1. Nd2TiVO6 (P21/c): HSE D_calc 6.66 g/cc, energy relative to the most stable decomposition products -17 meV atom⁻¹
2. Y10O10Te3SCl2 (R3m): HSE calculated bandgap 1.5 eV
3. Sn2BiF (P-62c): r2SCAN+rVV10 volume per atom 30 Å3/atom
4. Ge3C3Sb2 (P3m1): r2SCAN+rVV10 magnetic moment 0.0 Bohr magnetons per atom